We ran r2SCAN+rVV10 on γ-Ti3O5 (space group C2/c) and found that its theoretical density is 4.38 g/cm^3, its energy above the convex hull of competing phases is 16 meV atom⁻¹ and its cohesive energy E<sub>c</sub> is 6.90 eV/atom. Measurements on it find a density of 4.35 g/cm³ (γ, monoclinic, X-ray density). Measurements on Ti3O5 (monoclinic, C2/m) find a cohesive energy of 6.5978 eV per atom (0 K).
We ran DFT-r2SCAN on V15AuC8 (space group Cm) and found that its theoretical density is 6.66 g/cm^3, its energy above the convex hull of competing phases is 130 meV atom⁻¹, its cohesive energy E<sub>c</sub> is 6.03 eV/atom and its Fermi-level density of states is 0.42 per eV per atom.
When ScPt5Ge (space group P4/mmm) is calculated with DFT-r2SCAN, the theoretical density is 16.09 g/cm^3, the energy above the convex hull of competing phases is -36 meV atom⁻¹, the cohesive energy E<sub>c</sub> is 6.06 eV/atom and the Fermi-level density of states is 0.30 per eV per atom.
We ran DFT-r2SCAN on NaZn<sub>2</sub>O(BO<sub>3</sub>) (space group P2<sub>1</sub>/c) and found that its theoretical density is 4.02 g/cm^3, its energy above the convex hull of competing phases is 48 meV atom⁻¹ and its cohesive energy E<sub>c</sub> is 4.68 eV/atom.
When Be<sub>2</sub>SnSiP<sub>4</sub> (space group I-4) is calculated with DFT-r2SCAN, the theoretical density is 3.28 g/cm^3, the energy above the convex hull of competing phases is 18 meV atom⁻¹ and the cohesive energy E<sub>c</sub> is 3.99 eV/atom.
When Mg<sub>2</sub>VN<sub>3</sub> (space group Cmc2<sub>1</sub>) is calculated with DFT-r2SCAN, the theoretical density is 3.27 g/cm^3 and the cohesive energy E<sub>c</sub> is 4.90 eV/atom.
When Sc<sub>8</sub>OsSi<sub>7</sub>O<sub>28</sub> (space group Cm) is calculated with r2SCAN0, the theoretical density is 3.89 g/cm^3 and the energy above the convex hull of competing phases is 54 meV atom⁻¹.
We ran DFT-r2SCAN on Ag<sub>2</sub>CdSnS<sub>4</sub> (space group I-42m) and found that its theoretical density is 4.86 g/cm^3, its energy above the convex hull of competing phases is 8 meV atom⁻¹ and its cohesive energy E<sub>c</sub> is 3.19 eV/atom. In experiments on Ag2CdSnS4 (orthorhombic, Cmc21), the density is 4.9521 g/cm³ (X-ray density).
When HfIn (space group P4/mmm) is calculated with DFT-r2SCAN, the theoretical density is 11.41 g/cm^3, the energy above the convex hull of competing phases is -19 meV atom⁻¹, the cohesive energy E<sub>c</sub> is 4.64 eV/atom and the Fermi-level density of states is 0.53 per eV per atom.
We ran DFT-r2SCAN on MgAu (space group R3m) (no spin) and found that its theoretical density is 10.26 g/cm^3, its cohesive energy E<sub>c</sub> is 3.15 eV/atom and its Fermi-level density of states is 0.275 per eV per atom.
When ilmenite-type LiNbO3 (space group R-3) is calculated with DFT-r2SCAN, the theoretical density is 4.41 g/cm^3, the energy above the convex hull of competing phases is 31 meV atom⁻¹ and the cohesive energy E<sub>c</sub> is 6.07 eV/atom. In experiments on LiNbO3 (trigonal, R3c), the density is 4.64 g/cm³ (X-ray density).
When HfZr3N4 (space group Pm-3m) is calculated with DFT-r2SCAN, the theoretical density is 8.84 g/cm^3, the cohesive energy E<sub>c</sub> is 7.24 eV/atom and the Fermi-level density of states is 0.32 per eV per atom.
When Li3Ga2 (space group R-3m) is calculated with DFT-r2SCAN, the theoretical density is 3.58 g/cm^3, the energy above the convex hull of competing phases is -5 meV atom⁻¹, the cohesive energy E<sub>c</sub> is 2.44 eV/atom and the Fermi-level density of states is 0.18 per eV per atom.
When CsHgBr<sub>2</sub>Cl (space group P4/mmm) is calculated with r2SCAN+rVV10, the theoretical density is 5.39 g/cm^3, the energy above the convex hull of competing phases is 18 meV atom⁻¹, the cohesive energy E<sub>c</sub> is 2.43 eV/atom and the Fermi-level density of states is 0.09 per eV per atom.
When Sc<sub>2</sub>InS (space group R-3m) is calculated with r2SCAN+rVV10, the theoretical density is 4.76 g/cm^3, the energy above the convex hull of competing phases is 28 meV atom⁻¹, the cohesive energy E<sub>c</sub> is 4.88 eV/atom and the Fermi-level density of states is 0.49 per eV per atom.
When Zr<sub>2</sub>Ge (space group P-62m) is calculated with DFT-r2SCAN, the theoretical density is 6.94 g/cm^3, the energy above the convex hull of competing phases is 28 meV atom⁻¹, the cohesive energy E<sub>c</sub> is 5.87 eV/atom and the Fermi-level density of states is 0.52 per eV per atom.
When Zr<sub>15</sub>NbO<sub>32</sub> (space group I222) is calculated with DFT-r2SCAN, the theoretical density is 6.06 g/cm^3, the energy above the convex hull of competing phases is 36 meV atom⁻¹ and the cohesive energy E<sub>c</sub> is 7.45 eV/atom.
We ran DFT-r2SCAN on Y7Al24VO48 (space group P1) and found that its theoretical density is 4.09 g/cm^3, its energy above the convex hull of competing phases is 57 meV atom⁻¹ and its cohesive energy E<sub>c</sub> is 6.59 eV/atom.
When Cu15Mg8MnO32 (space group C2/m) is calculated with r2SCAN+U, the theoretical density is 4.57 g/cm^3 and the energy above the convex hull of competing phases is 118 meV atom⁻¹.
When W<sub>2</sub>Ni<sub>3</sub>Pt<sub>4</sub> (space group C2/m) is calculated with DFT-r2SCAN, the theoretical density is 17.84 g/cm^3, the energy above the convex hull of competing phases is -10 meV atom⁻¹, the cohesive energy E<sub>c</sub> is 6.10 eV/atom and the Fermi-level density of states is 0.44 per eV per atom.
We ran DFT-r2SCAN on IrB<sub>2</sub> (space group C2/m) and found that its theoretical density is 12.65 g/cm^3, its energy above the convex hull of competing phases is 134 meV atom⁻¹, its cohesive energy E<sub>c</sub> is 6.55 eV/atom and its Fermi-level density of states is 0.39 per eV per atom.
When Rb<sub>2</sub>AgIn<sub>7</sub> (space group P4mm) is calculated with DFT-r2SCAN, the theoretical density is 5.97 g/cm^3, the energy above the convex hull of competing phases is 33 meV atom⁻¹, the cohesive energy E<sub>c</sub> is 2.30 eV/atom and the Fermi-level density of states is 0.45 per eV per atom.
When Ge<sub>2</sub>Sb<sub>2</sub>S<sub>5</sub> (space group P-3m1) is calculated with r2SCAN+D4, the theoretical density is 4.55 g/cm^3 and the energy above the convex hull of competing phases is 119 meV atom⁻¹.
When BaCu4O4 (space group P4/nbm) is calculated with DFT-r2SCAN, the theoretical density is 5.68 g/cm^3, the energy above the convex hull of competing phases is 66 meV atom⁻¹, the cohesive energy E<sub>c</sub> is 4.33 eV/atom and the Fermi-level density of states is 0.41 per eV per atom.
We ran DFT-r2SCAN on Zr<sub>2</sub>CoGe<sub>2</sub> (space group C2/m) and found that its theoretical density is 7.60 g/cm^3, its energy above the convex hull of competing phases is 3 meV atom⁻¹, its cohesive energy E<sub>c</sub> is 5.53 eV/atom and its Fermi-level density of states is 0.36 per eV per atom.
We ran DFT-r2SCAN on Cu<sub>3</sub>Au<sub>4</sub>Ga (space group Pmma) and found that its theoretical density is 14.56 g/cm^3, its energy above the convex hull of competing phases is 20 meV atom⁻¹, its cohesive energy E<sub>c</sub> is 3.58 eV/atom and its Fermi-level density of states is 0.27 per eV per atom.
We ran DFT-r2SCAN on ScTi2N2 (space group R-3m) and found that its theoretical density is 4.68 g/cm^3, its cohesive energy E<sub>c</sub> is 6.29 eV/atom and its Fermi-level density of states is 0.554 per eV per atom.
When Sc<sub>5</sub>TiN<sub>6</sub> (space group C2/m) is calculated with DFT-r2SCAN, the theoretical density is 4.50 g/cm^3, the energy above the convex hull of competing phases is -3 meV atom⁻¹, the cohesive energy E<sub>c</sub> is 6.61 eV/atom and the Fermi-level density of states is 0.14 per eV per atom.
When Mg<sub>7</sub>In<sub>8</sub>ReF<sub>40</sub> (space group P-1) is calculated with DFT-r2SCAN, the theoretical density is 4.51 g/cm^3, the energy above the convex hull of competing phases is 93 meV atom⁻¹, the cohesive energy E<sub>c</sub> is 4.37 eV/atom and the Fermi-level density of states is 0.06 per eV per atom.
We ran r2SCAN+rVV10 on GdH2Cl (space group R-3m) and found that its theoretical density is 5.45 g/cm^3, its energy above the convex hull of competing phases is -21 meV atom⁻¹ and its cohesive energy E<sub>c</sub> is 3.98 eV/atom.
We ran HSE06+D3 on HgSnSe (space group Cmme) and found that its theoretical density is 8.74 g/cm^3 and its energy above the convex hull of competing phases is 53 meV atom⁻¹.
We ran r2SCAN+rVV10 on ikunolite (Bi<sub>4</sub>S<sub>3</sub>) (space group R-3m) and found that its theoretical density is 7.75 g/cm^3, its energy above the convex hull of competing phases is 41 meV atom⁻¹, its cohesive energy E<sub>c</sub> is 3.03 eV/atom and its Fermi-level density of states is 0.12 per eV per atom. As measured, it has a density of 7.97 g/cm³ (ikunolite, natural mineral, about 8% of S replaced by Se, X-ray cell).